[PBE] LiPbTiH6 (F-43m), +1% isotropic strain within the (001) plane: mean atomic volume = 12 A^3/atom
[PET-OMat-S (machine-learned potential)] Zn2SSe (P63mc), +1% biaxial strain in the (0001) plane: mean atomic volume = 22 A^3/atom
[PET-MAD-S 1.6 (machine-learned potential)] PdNi3Ge2Si2 (Pm), +2% isotropic strain within the (001) plane: mean atomic volume = 14 A^3/atom
[r2SCAN] MnNi7O12 (Im-3): total magnetic moment per atom = 0.6 μB per atom
[r²SCAN+rVV10] TaMo5 (P2/m): N(E) within ~0.2 eV of EF = 0.464 states/eV per atom
[PET-OMat-S (machine-learned potential)] CoCu2Al2 (R3m): K0 = 120 GPa
[HSE06@PBE] strontium zirconium oxide (SrZrO3) (Pm-3m), at 20 GPa: calculated band gap Eg = 5.4 eV
[r2SCAN] InGaPAs (P3m1): mean atomic volume = 24 A^3/atom